Computed values

LiIn (Fd3̄m)
functional: DFT (PBE)
remark: without LO-TO splitting
highest zone-center phonon: 266 cm-1

Re3SnC (Pm-3m)
functional: DFT (PBEsol)
remark: without LO-TO splitting
highest zone-center phonon: 620 cm-1

rutile SnO2 (P42/mnm), +1.5% uniaxial strain along [001]
functional: DFT (LDA)
remark: without LO-TO splitting
highest zone-center phonon: 743 cm-1
lab value: unstrained SnO2 (rutile, P42/mnm): highest zone-centre phonon = 777 cm⁻¹ (single crystal, B2g mode)

TiBiAl₂O₆ (R3)
functional: PET-OMat-S (machine-learned potential)
remark: without LO-TO splitting
highest zone-center phonon: 678 cm-1